First-principles data

Q: What does HSE06 give for orthorhombic Sn2ZnO5 (Cmcm)?
A: The calculated smallest direct band-gap energy E_g,dir is 2.97 eV and the calculated E_g^SOC is 2.75 eV.

Task: estimate the r2SCAN+rVV10 result for rhombohedral Zr3CdSe3S4 (R-3).
Answer: ρ 4.51 g/cm³, energy relative to competing phases 54 meV atom⁻¹ and cohesive energy (E_coh) 5.09 eV per atom

Q: What does r²SCAN give for CsTlGa2S4 (C2/c)?
A: The shear modulus is 11 GPa and the Young's modulus is 29 GPa.

Task: estimate the DD-r2SCANH with spin-orbit coupling result for Na2GaIO6 (P21/c).
Answer: E_g^dir − E_g (DD-r2SCANH) 0.00 eV

Q: What does r²SCAN give for a (001)-oriented tetragonal Al6Au2Co5 surface (P4/mmm)?
A: The adsorption energy E_ads of F at the r2SCAN level is 0.44 eV.

Q: What does r²SCAN give for the (102) surface of Zr2GaSi3 (Amm2)?
A: The surface energy γ is 1.6 J/m^2.

Task: estimate the HSE06 result for Al3PS3 (Pmn21).
Answer: calculated band gap 2.6 eV

Task: estimate the HSE06 result for Ag2WSe4 (I-42m).
Answer: calculated band gap 1.7 eV

Q: What does r2SCAN+rVV10 give for tetragonal SnAu2Ca6Cs2Sb3 (P4mm)?
A: The formation energy is -0.9 eV per atom.

Q: What does HSE06+D3 give for orthorhombic HgAgTeI (Pmma)?
A: The atomic volume is 31 Å³ per atom.

Task: estimate the r²SCAN result for monoclinic CaSr2Li2Na2Si2N6 (Cm) (gap: HSE06, wavelength: 589, thickness: 500).
Answer: calculated Kane energy at the minimum direct band gap 0.44 eV

Task: estimate the r2SCAN+rVV10 result for cubic Ga4CuCo3 (Im-3m).
Answer: K_0 171 GPa

Task: estimate the r2SCAN+rVV10 result for triclinic Sn6InCd6Ag14GdTe14Se14 (P1).
Answer: K_0 40 GPa

Task: estimate the r2SCAN+rVV10 result for a (120)-oriented orthorhombic ordered HgTe0.25S0.75 surface (Pmn2_1) (remark: perhaps lowered by a distortion).
Answer: surface energy γ 0.3 J/m^2

Q: What does r2SCANh give for monoclinic Ga16La8O35Se (C2/m)?
A: The calculated band gap is 3.6 eV.

Q: What does r2SCAN+rVV10 give for the (100) surface of IrAsSe (Pca21)?
A: The surface energy γ is 1.6 J/m^2.